Calculated properties

Calculations on Nb2Ni3RhAl6 (space group I4mm) with PET-OMat-S (machine-learned potential) yield a Voigt–Reuss–Hill shear modulus of 75.10 GPa, an E_VRH of 194.4 GPa, a largest normal-mode wavenumber at the simulation cell's Brillouin-zone center of 343.9 cm^-1, an energy of mixing ΔE_mix (reference states: NbNi2Al3 and NbRh2Al3, both in space group P4/mmm) of 12.63 meV/atom, a Poisson's ratio (Voigt–Reuss–Hill average) of 0.295 and a speed of sound (longitudinal, polycrystalline) of 6.429 km s⁻¹.
With PET-OMat-S (machine-learned potential), we obtain for rhombohedral Hf3Al2B4 (space group R32, no. 155) a Voigt–Reuss–Hill shear modulus of 125.7 GPa, an E_VRH of 303.7 GPa, a largest normal-mode wavenumber at the simulation cell's Brillouin-zone center of 742.3 cm^-1, a Poisson's ratio (Voigt–Reuss–Hill average) of 0.208, a speed of sound (longitudinal, polycrystalline) of 6.051 km s⁻¹ and a polycrystalline transverse sound velocity of 3.672 km s⁻¹.